{"formula": "monoclinic AgCd2WO6", "sg": "C2/m", "xc": "r2SCAN shifted to the HSE06 gap", "refractive index at 589 nm": 1.91}
{"formula": "monoclinic LiAc2TcO6", "sg": "P2_1/c", "xc": "r2SCAN shifted to the HSE06 gap", "refractive index at 589 nm": 1.27, "α at 589 nm (direct transitions only) [per μm]": 5.7}
{"formula": "orthorhombic CsBiZnTe3", "sg": "Cmcm", "xc": "r2SCAN+rVV10 shifted to the HSE06 gap", "refractive index at 589 nm": 3.63}
{"formula": "orthorhombic Na2CuP", "sg": "Cmcm", "xc": "r2SCAN shifted to the HSE06 gap", "refractive index at 589 nm": 3.10}